Calculated properties

We ran DFT (LDA) on tetragonal ZrGeO4 [P4/nbm, tetragonal] and found that its conduction-band effective mass is 1.07 m_e. When monoclinic ordered Cd0.5Zn0.5S [Cm, monoclinic] is calculated with PBEsol+D3(BJ), the conduction-band effective mass is 0.15 m_e. We ran HISS on a two-dimensional (2D) nanosheet of triclinic In2SiS3 [P-1, triclinic] (2 layers) and found that its conduction-band effective mass is 0.82 m_e. When SrCaWO5 [P1] is calculated with mBEEF (remark: doubtful), the conduction-band effective mass is 4.07 m_e. When monoclinic PbGeGa2F10 [C2, monoclinic] is calculated with DFT-HSE06, the conduction-band effective mass is 0.60 m_e. When orthorhombic barium strontium sulfide Ba2SrS3 [Immm, orthorhombic] is calculated with vdW-DF3-opt2 (remark: doubtful), the conduction-band effective mass is 0.42 m_e. We ran DFT-r2SCAN on In8AlGaP6Sb4 [C2] and found that its conduction-band effective mass is 0.05 m_e. We ran AM05 on YLuGe2O7 [C2] and found that its conduction-band effective mass is 0.43 m_e. When a two-dimensional (2D) nanosheet of monoclinic HfPt2S3Se3 [Cm, monoclinic] (1 layer) is calculated with rVV10, the conduction-band effective mass is 0.82 m_e. We ran DFT-HSE06 on triclinic Fe4AsP3Se4 [P1, triclinic] and found that its conduction-band effective mass is 2.87 m_e. When monoclinic niobium nickel antimonide Nb3Ni5Sb5 [C2, monoclinic] is calculated with DFT-HSE06 (remark: doubtful), the conduction-band effective mass is 0.91 m_e. When monoclinic Rb2BaCd2Se2S2 [Cm, monoclinic] is calculated with DFT-PBEsol, the conduction-band effective mass is 0.25 m_e. When Hg2Al7InSb8Te2 [Pm] is calculated with DFT-r2SCAN, the conduction-band effective mass is 0.08 m_e. We ran DFT-PBEsol on triclinic ordered Mg0.5Hg0.5GaAlS3Se [P1, triclinic] and found that its conduction-band effective mass is 0.21 m_e. When orthorhombic Na2MnBr2Cl2 [Pmm2, orthorhombic] is calculated with SCAN (remark: doubtful), the conduction-band effective mass is 2.22 m_e. When ZrSnPtS6 [Cm] is calculated with r2SCAN+rVV10, the conduction-band effective mass is 1.00 m_e.